First-principles data

Si, substitutional Rh impurity (RhSi), charge state 0, total spin 1/2, approximate point group C3v | PBEsol on HSE06 geometries (remark: sensitive to the k-mesh) | net spin on all the Rh atoms: 0.16 electrons | net spin on all the Si atoms: 0.84 electrons